1. tungsten molybdenum rhenium selenide (WMo2ReSe8) (#6): r²SCAN+D3(BJ) N(E) within ~0.4 eV of E$_{F}$ 0.449 states/eV per atom
2. YPdNiIn (F-43m), (110) surface, 9.3 Å thin film: optB86b-vdW theoretical E$_{gap}$ 0.00 eV
3. ScMnGe (P4/nmm), (001) surface, 13.4 Å thin film: vdW-DF2 total magnetic moment per atom 0.69 μB/atom
4. In$_{5}$GaAs$_{2}$Sb$_{4}$ (P1): r2SCAN cell parameter a 6.336 Å, b 7.769 Å, lattice constant c 8.939 Å